Pt4Sn6Sb3Te3 in R3 (wavelength: 633, thickness: 10) was studied in r2SCAN, for the best-conducting or the mean polarisation, where its energy of the lowest-lying plasmon mode for the most conducting or the mean polarization equals 15.43 eV.